## Sc4IrCu2In in R-3m
PET-OMat-S (machine-learned potential) results
bulk modulus K: 94 GPa

## TaCo8 in I4/mmm
PBEsol results
bulk modulus K: 242 GPa

## BeCu2Cl4 in I-42m
PBEsol results
bulk modulus K: 33 GPa

## Ni4Cu in C2/m
EAM (force field) results
bulk modulus K: 170 GPa